* ordered Mg0.5Zn0.5O (space group P3m1), neutral zinc vacancy (site 1 of 3), 48-atom supercell: r²SCAN+D3(BJ) net spin moment of the cell 1.991 μB, largest spin moment on one atom 0.192 μB
* ordered Hf0.5Zr0.5O2 (space group P-4m2), neutral hafnium vacancy, 24-atom supercell: PBE net spin moment of the cell 4.001 μB, largest spin moment on one atom 0.577 μB
* InAlAsSb (space group R3m), neutral In-on-As antisite, 28-atom cell: HSE06 net spin moment of the cell 2 μB, largest spin moment on one atom 0.235 μB
* SnC (space group P6_3mc), boron-for-carbon substitution (site 2 of 3), substitution level 1/24: r²SCAN+D3(BJ) (remark: doubtful) net spin moment of the cell 0.366 μB, largest spin moment on one atom 0.067 μB